Simulation summary

Task: estimate the HSE06 result for orthorhombic Sc2CoNi5B4 (scandium cobalt nickel boride) [Cmmm] (remark: doubtful: the cell and its end members may not have kept one structure).
Answer: energy of mixing from ScCo3B2 and ScNi3B2 in the P6/mmm structure -10.59 meV/atom